{"formula": "hexagonal Ca2Zn6Ge3", "sg": "P-62m", "xc": "r2SCAN", "calculated density [g/cc]": 5.59, "energy above the convex hull of competing phases [meV atom⁻¹]": -7, "cohesive energy [eV per atom]": 2.61, "electronic density of states at the Fermi level N(E_F) [per eV per atom]": 0.18}
{"formula": "Hf7WO16", "sg": "Fm-3m", "xc": "r²SCAN0", "calculated density [g/cc]": 11.07, "energy above the convex hull of competing phases [meV atom⁻¹]": 85}
{"formula": "CuNbS2", "sg": "P63/mmc", "xc": "r2SCAN", "calculated density [g/cc]": 5.10, "energy above the convex hull of competing phases [meV atom⁻¹]": 86, "cohesive energy [eV per atom]": 4.98}
{"formula": "rhombohedral HgInAsTe", "sg": "R3m", "xc": "r²SCAN+rVV10", "calculated density [g/cc]": 6.88, "energy above the convex hull of competing phases [meV atom⁻¹]": 26, "cohesive energy [eV per atom]": 2.47, "electronic density of states at the Fermi level N(E_F) [per eV per atom]": 0.01}
{"formula": "Ni4Cu3Si", "sg": "I4/mmm", "xc": "r2SCAN", "calculated density [g/cc]": 8.72, "energy above the convex hull of competing phases [meV atom⁻¹]": 53, "cohesive energy [eV per atom]": 4.54, "electronic density of states at the Fermi level N(E_F) [per eV per atom]": 0.39}
{"formula": "Sr4Pt", "sg": "Cmce", "xc": "r2SCAN", "calculated density [g/cc]": 3.94, "energy above the convex hull of competing phases [meV atom⁻¹]": -1, "cohesive energy [eV per atom]": 3.04, "electronic density of states at the Fermi level N(E_F) [per eV per atom]": 0.64}
{"formula": "tetragonal K3Mg2F7", "sg": "I4/mmm", "xc": "r2SCAN", "calculated density [g/cc]": 2.99, "energy above the convex hull of competing phases [meV atom⁻¹]": 0, "cohesive energy [eV per atom]": 4.48}
{"formula": "orthorhombic TiRhGe", "sg": "Ima2", "xc": "r2SCAN", "calculated density [g/cc]": 8.28, "energy above the convex hull of competing phases [meV atom⁻¹]": -54, "cohesive energy [eV per atom]": 5.50, "electronic density of states at the Fermi level N(E_F) [per eV per atom]": 0.66}
{"formula": "monoclinic Tb2MgIr2", "sg": "C2/c", "xc": "r2SCAN", "calculated density [g/cc]": 11.37, "energy above the convex hull of competing phases [meV atom⁻¹]": 27, "electronic density of states at the Fermi level N(E_F) [per eV per atom]": 0.35}
{"formula": "tetragonal NiAuIn4", "sg": "P4/mmm", "xc": "r2SCAN", "calculated density [g/cc]": 9.23, "energy above the convex hull of competing phases [meV atom⁻¹]": 2, "cohesive energy [eV per atom]": 3.18, "electronic density of states at the Fermi level N(E_F) [per eV per atom]": 0.35}
{"formula": "hexagonal Ti2SiN", "sg": "P63/mmc", "xc": "r²SCANh", "calculated density [g/cc]": 4.73, "energy above the convex hull of competing phases [meV atom⁻¹]": 62}
{"formula": "orthorhombic SrSc7Hf16N16", "sg": "Fmmm", "xc": "r2SCAN", "calculated density [g/cc]": 10.06, "energy above the convex hull of competing phases [meV atom⁻¹]": 185, "cohesive energy [eV per atom]": 6.73, "electronic density of states at the Fermi level N(E_F) [per eV per atom]": 0.49}